DFT (r2SCAN) gives tetragonal Lu-Au compound LuAu4 (#139) a D(E) averaged from about 0.2 eV below to about 0.2 eV above EF of 0.355 states/eV per atom, a modulus of rigidity (Hill average) of 29.61 GPa, a Young's modulus (Voigt–Reuss–Hill average) of 82.28 GPa, a second-order elastic constant C11 of 149.0 GPa, a second-order elastic constant C12 of 111.2 GPa and a second-order elastic constant C13 of 107.1 GPa. HSE06+D3(BJ) gives trigonal hafnium platinum telluride Hf2PtTe6 (#164) an enthalpy of formation of -0.82 eV atom⁻¹. HISS predicts that tetragonal Nb-Cu compound NbCu (#123) has a bulk modulus of 169 GPa. hybrid DFT (HSE06) gives Ti3Ir2NiAl3 (P-62m) a bulk modulus of 190 GPa. PET-OMat-S (machine-learned potential) predicts that orthorhombic tantalum nickel boride TaNiB4 (#65) has an enthalpy of formation of -0.26 eV atom⁻¹. PET-OMAD-S (machine-learned potential) gives hexagonal molybdenum gold carbide Mo2AuC (#194) a modulus of rigidity (Hill average) of 88.46 GPa, a Young's modulus (Voigt–Reuss–Hill average) of 235.0 GPa, a second-order elastic constant C11 of 338.4 GPa, a second-order elastic constant C12 of 164.3 GPa, a second-order elastic constant C13 of 175.0 GPa and a second-order elastic constant C33 of 345.8 GPa. DFT (r2SCAN) gives rhombohedral La-Ni-Ag-Ga compound LaNiAgGa (#160) a lowest q = 0 optical phonon frequency ν_opt (minus sign if imaginary) of 93.24 cm-1. AM05 predicts that tetragonal Sr-Pd-Ga compound SrPdGa3 (#107) has an enthalpy of formation of -0.59 eV atom⁻¹.